Relaxed structures from a DFT study of interstitial O near the interface of SiO2 on Si(001) (model 3)

They can include metastable forms and reference structures, such as a clean host or a free molecule. Learned potentials proposed many of the starting structures, and made any amorphous part.

A periodic cell (H6O70Si133), relaxed in r2SCAN:
209
Lattice="10.8886 0 0 0 10.8886 0 0.5359 0.1607 30.0152" pbc="T T T"
O 2.84 8.169 0.14
O 8.343 2.681 0.235
Si 4.422 4.083 0.613
Si 1.685 7.077 0.592
Si 3.958 9.294 0.613
Si 1.312 1.257 0.694
Si 7.488 7.343 0.736
Si 9.168 9.06 0.712
Si 7.269 1.54 0.758
Si 9.46 3.748 0.821
Si 2.851 5.386 1.827
Si 5.621 8.185 1.909
Si 2.854 0.012 1.959
Si 5.696 2.75 2.042
Si 8.35 5.492 1.955
Si 0.117 8.183 1.952
Si 8.321 10.8 2.058
Si 0.075 2.587 2.154
Si 4.279 6.736 3.22
Si 4.252 1.362 3.32
Si 1.524 4.055 3.294
Si 1.48 9.542 3.334
Si 7.008 4.14 3.386
Si 9.741 6.766 3.363
Si 6.869 9.538 3.397
Si 9.659 1.206 3.47
Si 2.926 8.136 4.576
Si 2.882 2.716 4.685
Si 8.312 2.663 4.697
Si 0.202 5.399 4.701
Si 5.594 5.46 4.716
Si 8.308 8.142 4.683
Si 0.155 10.811 4.812
Si 5.559 10.905 4.758
Si 9.725 3.972 6.004
Si 1.624 6.776 5.974
Si 1.524 1.342 6.076
Si 6.946 1.363 6.108
Si 4.246 4.076 6.062
Si 6.974 6.804 6.091
Si 4.207 9.489 6.059
Si 9.65 9.453 6.124
Si 8.347 5.309 7.313
Si 0.266 8.096 7.324
Si 0.161 2.681 7.45
Si 2.901 5.44 7.432
Si 2.852 10.862 7.437
Si 5.589 2.739 7.452
Si 5.59 8.178 7.459
Si 8.294 10.869 7.478
Si 9.881 6.57 8.533
Si 4.155 1.421 8.772
Si 9.65 1.36 8.831
Si 1.524 4.066 8.783
Si 6.966 4.102 8.805
Si 4.224 6.824 8.824
Si 1.469 9.505 8.794
Si 6.779 9.682 8.856
O 8.832 7.607 9.199
Si 5.446 0.145 10.194
Si 2.854 2.749 10.179
Si 8.285 2.737 10.196
Si 11.064 5.387 10.151
Si 5.606 5.477 10.177
Si 2.838 8.192 10.178
Si 10.998 10.87 10.18
Si 8.029 8.412 10.344
Si 1.484 1.371 11.521
Si 4.233 4.122 11.542
Si 9.651 4.114 11.546
Si 1.477 6.797 11.513
Si 4.145 9.619 11.546
Si 6.849 1.443 11.569
Si 6.869 6.85 11.63
Si 9.592 9.589 11.589
Si 10.926 8.105 12.841
Si 11.024 2.735 12.871
Si 2.881 5.484 12.899
Si 8.3 5.485 12.939
Si 5.5 8.264 12.886
Si 8.172 10.921 12.883
Si 5.54 2.814 13.009
Si 2.807 10.951 12.971
Si 9.561 1.381 14.126
Si 1.387 9.458 14.147
Si 1.54 4.078 14.233
Si 4.212 6.926 14.256
Si 6.852 9.558 14.295
Si 4.178 1.436 14.395
Si 6.946 4.197 14.371
Si 9.642 6.814 14.354
Si 10.847 10.785 15.404
Si 8.347 2.731 15.596
Si 11.084 5.41 15.609
Si 2.76 8.215 15.567
Si 5.732 5.796 15.668
Si 8.243 8.223 15.663
Si 5.547 10.935 15.712
Si 3.025 3.001 15.767
O 1.052 0.908 16.099
Si 10.1 3.678 16.829
Si 4.194 4.654 16.883
Si 1.761 6.584 16.921
Si 3.968 9.662 16.929
Si 9.382 9.786 16.934
Si 7.236 1.175 16.963
Si 0.808 2.023 17.25
O 2.321 2.627 17.262
Si 6.888 7.156 17.266
O 2.991 5.633 17.448
O 8.319 10.929 17.466
H 3.07 10.591 17.671
O 4.985 4.02 18.156
H 9.747 4.066 18.208
O 1.045 7.214 18.239
O 6.715 2.001 18.273
O 9.975 9.02 18.261
Si 5.36 8.555 18.4
O 11.183 1.208 18.552
Si 6.279 3.424 18.907
O 7.529 4.468 18.906
O 9.524 6.459 18.958
Si 10.588 7.692 18.977
Si 7.951 6.035 19.135
O 5.983 9.83 19.255
O 4.769 7.522 19.545
Si 10.902 1.228 20.14
O 5.812 3.163 20.416
O 9.312 1.163 20.499
O 11.012 8.122 20.477
O 0.645 2.6 20.68
O 7.688 6.322 20.726
Si 5.645 10.407 20.737
O 4.666 0.801 20.765
O 0.688 10.77 20.756
O 3.232 2.944 21.046
Si 4.554 7.672 21.15
Si 4.704 2.345 21.255
O 1.578 4.962 21.394
Si 10.927 9.437 21.417
O 7.029 10.885 21.394
O 3.027 7.263 21.485
Si 8.587 0.252 21.641
Si 1.755 3.343 21.578
O 4.905 9.208 21.551
O 9.35 9.714 21.685
O 5.505 6.689 22.004
Si 6.998 6.104 22.182
Si 2.324 6.065 22.314
O 6.978 4.545 22.643
O 5.209 2.506 22.788
O 0.803 9.166 22.805
O 8.744 0.99 23.061
O 1.473 2.84 23.084
O 3.47 5.234 23.103
O 1.342 6.681 23.432
O 7.72 6.951 23.361
Si 6.203 3.49 23.613
H 1.937 3.243 23.825
Si 0.675 8.05 23.964
O 10.026 7.74 24.255
Si 8.089 1.203 24.515
O 7.204 2.559 24.474
Si 3.913 5.112 24.642
O 5.335 4.361 24.667
Si 8.593 7.2 24.699
O 7.192 10.785 24.912
O 2.741 4.193 25.298
O 4.032 6.566 25.322
O 1.371 8.584 25.302
O 9.317 1.411 25.545
O 8.745 5.793 25.506
O 7.963 8.342 25.669
O 5.447 8.808 25.71
H 2.852 10.571 25.826
Si 6.893 9.535 25.912
O 0.767 2.663 26.155
Si 4.551 7.643 26.417
Si 2.168 9.423 26.43
Si 2.045 3.543 26.604
Si 10.167 2.215 26.651
O 9.374 3.594 26.988
Si 8.988 5.173 26.983
O 3.268 8.392 27.066
O 3.137 2.593 27.314
O 5.311 4.125 27.404
O 6.944 10.155 27.415
O 5.41 6.807 27.518
O 1.127 9.968 27.544
O 1.648 4.758 27.583
O 5.391 1.418 27.713
O 10.202 6.014 27.685
O 7.619 5.347 27.814
O 10.368 1.179 27.889
Si 4.588 2.791 27.993
Si 6.036 5.42 28.084
Si 6.166 0.208 28.476
Si 0.596 5.508 28.548
Si 11.042 10.749 28.569
O 9.939 9.706 29.151
O 1.397 6.706 29.279
H 7.733 7.262 29.321
O 5.108 10.174 29.287
O 7.224 0.912 29.466
O 4.436 3.079 29.582
O 10.928 4.426 29.602
H 2.365 2.341 29.696
O 5.783 5.328 29.69
O 0.963 0.301 29.894

A periodic cell (H6O70Si133), relaxed in r2SCAN:
209
Lattice="10.8886 0 0 0 10.8886 0 0.5359 0.1607 30.0152" pbc="T T T"
O 2.794 8.174 0.137
O 8.307 2.683 0.229
Si 4.373 4.085 0.615
Si 1.637 7.082 0.586
Si 3.915 9.296 0.611
Si 1.267 1.262 0.702
Si 7.232 1.541 0.75
Si 7.422 7.346 0.745
Si 9.108 9.065 0.708
Si 9.42 3.754 0.815
Si 2.792 5.386 1.825
Si 8.302 5.494 1.95
Si 0.057 8.184 1.938
Si 5.554 8.184 1.928
Si 2.813 0.014 1.957
Si 5.652 2.744 2.029
Si 8.277 10.808 2.062
Si 10.919 2.599 2.162
Si 4.188 6.737 3.237
Si 4.211 1.365 3.318
Si 1.471 4.069 3.313
Si 1.415 9.547 3.314
Si 6.961 4.129 3.373
Si 9.692 6.768 3.359
Si 6.82 9.542 3.393
Si 9.614 1.219 3.479
Si 2.796 8.126 4.593
Si 2.836 2.716 4.684
Si 8.268 2.677 4.711
Si 0.141 5.415 4.726
Si 5.526 5.434 4.686
Si 8.259 8.145 4.676
Si 0.122 10.822 4.806
Si 5.515 10.907 4.755
Si 9.665 4 6.034
Si 6.893 6.786 6.036
Si 4.103 9.5 6.001
Si 1.482 1.354 6.086
Si 6.912 1.359 6.112
Si 4.19 4.073 6.067
Si 1.487 6.811 6.068
Si 9.607 9.471 6.106
Si 8.252 5.335 7.322
Si 5.459 8.143 7.336
Si 5.547 2.721 7.443
Si 2.836 5.442 7.434
Si 2.812 10.86 7.438
Si 11.006 2.692 7.462
Si 10.979 8.132 7.458
Si 8.274 10.858 7.473
Si 9.609 6.642 8.672
Si 6.775 9.494 8.694
Si 4.189 1.356 8.781
Si 1.489 4.075 8.804
Si 6.928 4.068 8.799
Si 4.192 6.806 8.809
Si 1.445 9.53 8.833
Si 9.659 1.337 8.86
Si 8.091 7.953 9.856
Si 11.002 5.427 10.145
Si 5.546 10.911 10.143
Si 0.285 0.146 10.244
Si 8.295 2.732 10.191
Si 2.93 2.789 10.159
Si 5.602 5.465 10.158
Si 2.839 8.191 10.174
O 9.192 9.021 10.391
Si 6.892 1.388 11.537
Si 4.278 4.126 11.539
Si 1.485 6.791 11.509
Si 6.954 6.807 11.541
Si 4.193 9.593 11.528
Si 1.634 1.474 11.563
Si 9.681 4.091 11.552
Si 9.871 9.744 11.678
Si 5.6 8.246 12.819
Si 11.086 2.752 12.888
Si 2.916 5.48 12.886
Si 8.346 5.474 12.926
Si 11.025 8.117 12.902
Si 8.238 10.909 12.879
Si 5.592 2.789 12.981
Si 2.895 10.956 12.971
Si 9.627 1.373 14.124
Si 4.297 6.92 14.21
Si 1.492 9.468 14.179
Si 1.587 4.095 14.253
Si 6.911 9.542 14.274
Si 4.242 1.438 14.402
Si 6.998 4.179 14.354
Si 9.684 6.816 14.352
Si 10.915 10.78 15.411
Si 8.412 2.729 15.588
Si 11.128 5.425 15.62
Si 2.865 8.208 15.564
Si 5.781 5.778 15.651
Si 8.286 8.216 15.664
Si 5.618 10.929 15.697
Si 3.071 2.996 15.777
O 1.098 0.918 16.113
Si 10.151 3.687 16.835
Si 4.24 4.653 16.879
Si 1.819 6.595 16.919
Si 4.046 9.667 16.925
Si 9.434 9.78 16.929
Si 7.298 1.174 16.951
Si 0.852 2.03 17.265
O 2.369 2.628 17.275
Si 6.933 7.141 17.263
O 3.039 5.632 17.447
O 8.381 10.932 17.46
H 3.13 10.593 17.65
O 5.041 4.029 18.152
H 9.782 4.067 18.211
O 1.098 7.228 18.235
O 6.762 2 18.254
O 10.017 9.014 18.26
Si 5.413 8.551 18.403
O 11.216 1.208 18.559
Si 6.327 3.418 18.902
O 7.581 4.457 18.917
O 9.572 6.455 18.966
Si 10.635 7.691 18.977
Si 7.998 6.028 19.137
O 6.041 9.816 19.269
O 4.787 7.527 19.536
Si 10.922 1.23 20.146
O 5.848 3.143 20.404
O 9.331 1.167 20.503
O 11.052 8.123 20.479
O 4.681 0.794 20.749
O 0.662 2.605 20.681
O 7.717 6.321 20.725
Si 5.669 10.406 20.739
O 0.704 10.773 20.769
O 3.255 2.952 21.009
Si 4.569 7.673 21.141
Si 4.721 2.342 21.234
O 1.596 4.965 21.39
Si 10.94 9.435 21.419
O 7.041 10.901 21.409
O 3.042 7.267 21.481
O 4.923 9.207 21.549
Si 8.604 0.251 21.64
Si 1.784 3.346 21.566
O 9.357 9.706 21.662
O 5.518 6.681 21.986
Si 7.011 6.103 22.174
Si 2.336 6.071 22.311
O 6.983 4.545 22.641
O 5.207 2.51 22.773
O 0.789 9.168 22.822
O 8.77 0.97 23.07
O 1.522 2.831 23.071
O 3.478 5.238 23.103
O 1.353 6.686 23.428
O 7.719 6.954 23.357
Si 6.202 3.489 23.603
H 1.976 3.242 23.814
Si 0.67 8.043 23.973
O 10.027 7.709 24.27
Si 8.085 1.192 24.508
O 7.205 2.55 24.454
Si 3.912 5.105 24.645
O 5.334 4.351 24.666
Si 8.582 7.195 24.703
O 7.175 10.78 24.9
O 2.735 4.189 25.295
O 4.021 6.557 25.329
O 1.357 8.579 25.315
O 8.701 5.787 25.513
O 9.297 1.398 25.556
O 7.956 8.348 25.664
O 5.435 8.799 25.699
H 2.821 10.577 25.847
Si 6.875 9.533 25.904
O 0.741 2.669 26.14
Si 4.538 7.641 26.417
Si 2.147 9.421 26.446
Si 2.018 3.546 26.595
Si 10.148 2.213 26.652
O 9.349 3.588 26.989
Si 8.954 5.164 26.987
O 3.259 8.393 27.069
O 3.101 2.591 27.314
O 5.273 4.125 27.407
O 6.912 10.157 27.405
O 5.398 6.809 27.52
O 1.614 4.761 27.57
O 1.107 9.953 27.568
O 5.354 1.417 27.719
O 10.166 6.012 27.683
O 7.588 5.327 27.829
O 10.363 1.182 27.891
Si 4.55 2.79 27.996
Si 6.005 5.416 28.09
Si 6.134 0.204 28.472
Si 0.562 5.507 28.541
Si 11.012 10.744 28.579
O 9.893 9.711 29.149
O 1.362 6.709 29.266
H 7.659 7.267 29.33
O 5.082 10.166 29.287
O 7.199 0.905 29.457
O 4.388 3.081 29.583
O 10.898 4.426 29.6
H 2.311 2.337 29.692
O 5.738 5.329 29.694
O 0.916 0.296 29.915

A periodic cell (H6O70Si133, charge +1, net moment 1 μB), relaxed in r2SCAN:
209
Lattice="10.8886 0 0 0 10.8886 0 0.5359 0.1607 30.0152" pbc="T T T"
O 2.784 8.223 0.141
O 8.303 2.731 0.232
Si 4.365 4.13 0.596
Si 1.627 7.129 0.569
Si 3.907 9.346 0.595
Si 1.252 1.308 0.673
Si 7.224 1.591 0.737
Si 7.408 7.408 0.721
Si 9.093 9.125 0.693
Si 9.417 3.805 0.805
Si 2.79 5.437 1.831
Si 2.799 0.072 1.939
Si 8.294 5.562 1.932
Si 0.038 8.237 1.927
Si 5.548 8.237 1.924
Si 5.646 2.806 2.028
Si 8.273 10.87 2.073
Si 10.918 2.644 2.157
Si 4.189 6.793 3.234
Si 4.196 1.425 3.291
Si 1.461 4.119 3.306
Si 6.952 4.218 3.349
Si 1.392 9.604 3.282
Si 9.684 6.822 3.355
Si 6.814 9.595 3.385
Si 9.6 1.299 3.489
Si 2.768 8.18 4.569
Si 5.495 0.084 4.729
Si 2.832 2.772 4.683
Si 8.267 2.808 4.714
Si 0.134 5.465 4.73
Si 5.541 5.516 4.714
Si 8.252 8.199 4.684
Si 0.105 10.866 4.806
Si 6.881 1.473 6.038
Si 4.062 9.568 5.95
Si 1.465 1.405 6.066
Si 4.194 4.135 6.055
Si 9.649 4.114 6.093
Si 1.494 6.846 6.056
Si 6.905 6.873 6.085
Si 9.598 9.515 6.114
Si 5.412 8.252 7.308
Si 8.252 0.119 7.375
Si 5.546 2.794 7.446
Si 2.8 10.916 7.423
Si 11.004 2.741 7.466
Si 2.857 5.491 7.453
Si 8.286 5.485 7.457
Si 11.001 8.161 7.461
Si 6.671 9.765 8.564
Si 4.162 1.419 8.755
Si 9.644 1.365 8.827
Si 1.542 4.057 8.799
Si 6.951 4.104 8.816
Si 9.788 6.681 8.834
Si 4.237 6.851 8.814
Si 1.479 9.529 8.801
O 7.5 8.618 9.343
Si 5.485 0.118 10.147
Si 2.879 2.732 10.19
Si 8.298 2.737 10.206
Si 0.221 5.349 10.204
Si 5.625 5.476 10.193
Si 2.849 8.187 10.187
Si 11.02 10.87 10.189
Si 8.524 7.891 10.36
Si 1.544 1.325 11.531
Si 6.897 1.384 11.544
Si 4.281 4.083 11.545
Si 1.548 6.749 11.544
Si 4.23 9.565 11.521
Si 9.713 4.043 11.581
Si 9.711 9.47 11.572
Si 7.021 6.689 11.67
Si 5.627 8.199 12.837
Si 8.229 10.813 12.819
Si 11.091 2.666 12.901
Si 2.948 5.43 12.925
Si 11.027 8.052 12.899
Si 5.598 2.756 13.007
Si 8.371 5.35 13.031
Si 2.886 10.889 12.969
Si 9.617 1.268 14.092
Si 4.325 6.869 14.233
Si 1.493 9.398 14.181
Si 1.597 4.03 14.257
Si 6.923 9.501 14.285
Si 4.237 1.386 14.393
Si 6.999 4.085 14.428
Si 9.707 6.754 14.38
Si 10.915 10.714 15.414
Si 8.425 2.617 15.597
Si 11.147 5.361 15.642
Si 2.867 8.141 15.574
Si 5.804 5.734 15.687
Si 8.301 8.167 15.672
Si 5.62 10.887 15.702
Si 3.085 2.946 15.783
O 1.087 0.884 16.081
Si 10.152 3.618 16.832
Si 4.256 4.599 16.9
Si 1.834 6.531 16.949
Si 4.043 9.622 16.916
Si 9.447 9.721 16.949
Si 7.307 1.105 16.985
Si 0.861 1.973 17.261
O 2.381 2.563 17.27
Si 6.948 7.11 17.286
O 3.053 5.569 17.472
O 8.376 10.85 17.488
H 3.122 10.552 17.629
O 5.059 3.961 18.159
H 9.751 3.992 18.2
O 6.793 1.954 18.279
O 1.117 7.171 18.261
O 10.039 8.954 18.268
Si 5.412 8.528 18.409
O 0.341 1.144 18.549
Si 6.35 3.373 18.922
O 7.591 4.426 18.927
O 9.592 6.402 18.981
Si 10.653 7.638 19.003
Si 8.014 5.993 19.155
O 6.021 9.807 19.261
O 4.778 7.506 19.532
Si 10.941 1.194 20.14
O 5.874 3.109 20.424
O 9.35 1.139 20.493
O 11.055 8.089 20.501
O 0.689 2.574 20.652
O 7.722 6.31 20.732
Si 5.67 10.387 20.744
O 4.685 0.777 20.772
O 0.723 10.74 20.77
O 3.273 2.948 21.007
Si 4.559 7.655 21.14
Si 4.73 2.326 21.252
O 1.594 4.946 21.384
Si 10.953 9.413 21.432
O 7.055 10.87 21.394
O 3.03 7.256 21.476
O 4.927 9.185 21.547
Si 8.615 0.236 21.637
Si 1.794 3.327 21.552
O 9.373 9.696 21.682
O 5.507 6.657 21.974
Si 7.004 6.097 22.177
Si 2.328 6.056 22.305
O 6.988 4.541 22.644
O 5.207 2.507 22.792
O 0.806 9.152 22.834
O 8.763 0.984 23.054
O 1.526 2.807 23.055
O 3.48 5.233 23.094
O 1.346 6.664 23.43
O 7.691 6.965 23.36
Si 6.203 3.494 23.612
H 1.975 3.223 23.798
Si 0.664 8.021 23.976
O 10.014 7.699 24.25
Si 8.093 1.208 24.498
O 7.211 2.564 24.466
Si 3.918 5.123 24.634
O 5.338 4.366 24.669
Si 8.567 7.206 24.697
O 7.187 10.797 24.897
O 2.739 4.218 25.297
O 4.031 6.582 25.31
O 1.329 8.543 25.337
O 9.311 1.419 25.541
O 8.68 5.799 25.513
O 7.957 8.363 25.666
O 5.436 8.831 25.693
H 2.781 10.573 25.799
Si 6.882 9.554 25.897
O 0.741 2.705 26.132
Si 4.54 7.668 26.398
Si 2.131 9.42 26.429
Si 10.15 2.242 26.635
Si 2.02 3.576 26.588
O 9.345 3.61 26.991
Si 8.947 5.185 26.983
O 3.261 8.415 27.06
O 3.097 2.618 27.316
O 5.272 4.159 27.408
O 6.917 10.185 27.402
O 5.404 6.842 27.506
O 1.62 4.788 27.574
O 1.108 9.968 27.567
O 5.358 1.455 27.718
O 10.162 6.038 27.673
O 7.593 5.352 27.847
O 10.369 1.216 27.881
Si 4.546 2.824 27.989
Si 6.005 5.452 28.079
Si 6.138 0.239 28.457
Si 0.562 5.543 28.525
Si 11.014 10.776 28.558
O 9.881 9.759 29.139
O 1.359 6.749 29.256
H 7.642 7.329 29.308
O 5.082 10.206 29.279
O 7.196 0.94 29.46
O 4.38 3.117 29.581
O 10.901 4.476 29.604
H 2.283 2.393 29.666
O 5.725 5.378 29.687
O 0.911 0.327 29.905

A periodic cell (H6O70Si133, charge -2), relaxed in r2SCAN:
209
Lattice="10.8886 0 0 0 10.8886 0 0.5359 0.1607 30.0152" pbc="T T T"
O 2.827 8.209 0.138
O 8.331 2.72 0.241
Si 1.673 7.12 0.614
Si 3.945 9.334 0.633
Si 1.309 1.313 0.719
Si 4.414 4.115 0.651
Si 9.139 9.118 0.737
Si 7.258 1.586 0.795
Si 9.439 3.794 0.845
Si 7.453 7.411 0.751
Si 2.835 5.423 1.854
Si 5.591 8.235 1.947
Si 2.854 0.063 1.97
Si 8.329 5.556 1.956
Si 0.093 8.231 1.954
Si 5.689 2.796 2.084
Si 8.31 10.857 2.102
Si 0.056 2.629 2.179
Si 1.508 4.093 3.33
Si 4.227 6.793 3.263
Si 1.456 9.59 3.316
Si 4.262 1.385 3.36
Si 6.994 4.23 3.395
Si 9.731 6.811 3.377
Si 6.849 9.589 3.428
Si 9.636 1.282 3.525
Si 2.852 8.199 4.606
Si 2.89 2.759 4.71
Si 8.268 2.762 4.725
Si 0.175 5.439 4.739
Si 5.583 5.54 4.743
Si 8.302 8.184 4.702
Si 0.174 10.863 4.81
Si 5.509 10.89 4.817
Si 1.549 6.831 6.043
Si 1.554 1.362 6.105
Si 6.907 1.402 6.113
Si 9.697 4.05 6.075
Si 4.245 4.146 6.084
Si 6.967 6.87 6.133
Si 4.25 9.367 6.119
Si 9.688 9.492 6.114
Si 8.403 0.091 7.381
Si 0.194 2.734 7.448
Si 8.338 5.418 7.41
Si 2.913 5.519 7.439
Si 0.173 8.135 7.439
Si 2.908 10.843 7.411
Si 5.563 2.759 7.454
Si 5.884 8.236 7.728
Si 6.285 10.501 8.112
Si 4.184 1.395 8.782
Si 9.702 1.396 8.816
Si 1.548 4.114 8.781
Si 6.944 4.109 8.807
Si 9.765 6.697 8.784
Si 4.281 6.87 8.822
Si 1.498 9.539 8.789
O 7.061 8.149 9.03
Si 8.247 7.858 10.095
Si 5.501 0.132 10.223
Si 2.828 2.73 10.159
Si 8.286 2.729 10.177
Si 0.187 5.381 10.169
Si 5.575 5.427 10.199
Si 2.855 8.189 10.167
Si 10.995 10.852 10.16
Si 9.502 9.455 11.369
Si 1.499 1.321 11.51
Si 4.218 4.058 11.539
Si 9.687 4.054 11.548
Si 1.507 6.777 11.513
Si 4.208 9.569 11.532
Si 6.871 1.426 11.575
Si 6.962 6.676 11.64
Si 10.888 8.079 12.759
Si 5.59 8.186 12.821
Si 8.196 10.818 12.781
Si 11.054 2.668 12.866
Si 2.903 5.441 12.891
Si 2.839 10.891 12.943
Si 5.545 2.772 13.008
Si 8.333 5.356 12.989
Si 9.578 1.277 14.064
Si 1.373 9.413 14.09
Si 1.554 4.039 14.222
Si 4.268 6.877 14.211
Si 9.659 6.773 14.324
Si 6.879 9.511 14.253
Si 4.186 1.387 14.38
Si 6.944 4.113 14.399
Si 10.858 10.725 15.387
Si 2.769 8.157 15.498
Si 8.357 2.62 15.552
Si 11.093 5.373 15.591
Si 8.258 8.178 15.638
Si 5.753 5.748 15.669
Si 5.567 10.882 15.681
Si 3.042 2.961 15.751
O 1.054 0.841 16.111
Si 10.094 3.62 16.773
Si 4.205 4.616 16.872
Si 1.779 6.541 16.892
Si 3.969 9.606 16.872
Si 9.386 9.736 16.915
Si 7.251 1.111 16.952
Si 0.814 1.99 17.223
O 2.327 2.587 17.249
Si 6.902 7.13 17.255
O 3.003 5.595 17.447
O 8.32 10.863 17.488
H 3.087 10.534 17.638
O 4.989 3.98 18.161
H 9.709 3.983 18.153
O 1.07 7.186 18.22
O 6.739 1.968 18.258
O 9.983 8.977 18.254
Si 5.355 8.523 18.366
O 11.198 1.214 18.559
Si 6.295 3.388 18.888
O 7.536 4.444 18.919
O 9.55 6.412 18.962
Si 10.608 7.652 18.954
Si 7.965 6.015 19.12
O 5.951 9.811 19.236
O 4.76 7.504 19.533
Si 10.91 1.213 20.135
O 5.836 3.118 20.406
O 9.319 1.148 20.497
O 11.027 8.09 20.463
O 0.653 2.569 20.722
O 7.705 6.316 20.72
Si 5.638 10.384 20.718
O 0.689 10.745 20.743
O 4.659 0.778 20.781
O 3.247 2.939 21.04
Si 4.553 7.654 21.132
Si 4.716 2.329 21.247
O 1.581 4.942 21.418
Si 10.927 9.408 21.392
O 7.03 10.859 21.368
O 3.027 7.247 21.486
O 4.906 9.187 21.546
Si 8.587 0.228 21.623
Si 1.774 3.323 21.593
O 9.349 9.689 21.662
O 5.506 6.671 21.987
Si 7.006 6.104 22.168
Si 2.326 6.056 22.324
O 6.985 4.545 22.636
O 5.214 2.506 22.784
O 0.796 9.15 22.789
O 8.738 0.959 23.049
O 1.525 2.821 23.106
O 3.476 5.237 23.116
O 1.341 6.676 23.438
O 7.709 6.956 23.358
Si 6.209 3.493 23.605
H 1.974 3.247 23.844
Si 0.667 8.048 23.961
O 10.016 7.738 24.246
Si 8.103 1.206 24.507
O 7.22 2.563 24.453
O 5.344 4.359 24.663
Si 3.928 5.124 24.655
Si 8.579 7.211 24.7
O 7.199 10.801 24.924
O 2.751 4.222 25.318
O 4.064 6.586 25.313
O 1.357 8.594 25.294
O 9.344 1.439 25.513
O 8.727 5.809 25.509
O 7.958 8.363 25.663
O 5.447 8.839 25.734
H 2.838 10.572 25.827
Si 6.895 9.56 25.938
O 0.775 2.699 26.157
Si 4.555 7.661 26.429
Si 2.148 9.429 26.436
Si 10.173 2.24 26.644
Si 2.052 3.572 26.628
O 9.363 3.612 26.967
Si 8.986 5.193 26.991
O 3.252 8.391 27.055
O 3.147 2.616 27.322
O 5.314 4.151 27.408
O 6.956 10.191 27.429
O 5.415 6.826 27.522
O 1.102 9.977 27.536
O 1.651 4.784 27.6
O 5.398 1.444 27.719
O 10.213 6.032 27.664
O 7.62 5.368 27.822
O 10.366 1.199 27.868
Si 4.596 2.817 28.017
Si 6.037 5.44 28.109
Si 6.167 0.237 28.505
Si 0.592 5.537 28.568
Si 11.04 10.781 28.58
O 9.927 9.762 29.165
O 1.393 6.739 29.282
H 7.696 7.339 29.33
O 5.102 10.188 29.279
O 7.215 0.95 29.491
O 4.446 3.11 29.595
O 10.898 4.455 29.598
H 2.349 2.417 29.729
O 5.775 5.354 29.702
O 0.995 0.359 29.863
